V2GaB (P63/mmc), on the lattice of V2GaC
functional: DFT-LDA
computed Eg: 0.00 eV